Computed values

| formula | system | theory | remark | result |
|---|---|---|---|---|
| cubic BN | magnesium interstitial, zero net charge | PBEsol (partly with r²SCAN force constants) + T-matrix and Boltzmann transport | the same calculation in r2SCAN missed its lab check; from a small supercell, whose images affect the defect strongly | phonon thermal conductivity at room temperature and a defect density of 1 × 10¹⁷ cm⁻³ 864 W m⁻¹ K⁻¹; phonon heat conductivity for 1 × 10¹⁸ defects per cubic centimetre at room temperature 825 W m⁻¹ K⁻¹; phononic thermal conductivity at room temperature with 1 × 10¹⁹ defects per cubic centimetre 612 W m⁻¹ K⁻¹; κL at room temperature with 1 × 10²⁰ defects/cm³ 263 W m⁻¹ K⁻¹ |
| bare (0001)-oriented cobalt surface | ordered monolayer of the sulfonic acid C10H5F17O3S (R-SO3H → RSO3* + ½ H2, R = 1H,1H,2H,2H-perfluorodecyl), coverage 2.72 molecules nm⁻², 1 per surface cell | BEEF-vdW on rev-vdW-DF2 geometries | this kind of calculation missed its lab check; such changes were mostly too negative | Φ_coated − Φ_uncoated -0.67 eV |